DFT results

compound  method  work of separation [J/m²]  shortest distance across [Å]  interface dipole [eV]
P-4m2 InGaP2(100) [zincblende (110)] on I-42d ZnSiAs2(110)  r²SCAN+rVV10  1.87  2.27  0.11